Calculated properties

compound	case	functional	remark	result
amorphous InGaZnO4 of low density (5.24 g/cm³)	O atom (bonded to 2 In and 1 Ga at 1.82 to 2.29 Å), defect-free, quenched sample 3	r2SCAN meta-GGA	such values missed their lab check; a learned potential made the glass	C_Q(¹⁷O) 4.33 MHz; quadrupolar asymmetry 0.89
non-crystalline In–Ga–Zn oxide with [In]:[Ga]:[Zn] = 1:1:2	O atom (bonded to 1 In, 1 Ga and 2 Zn at 1.87 to 2.60 Å), defect-free, quenched sample 2	r2SCAN with semicore states	such values missed their lab check; a learned potential made the glass	C_Q(¹⁷O) 2.49 MHz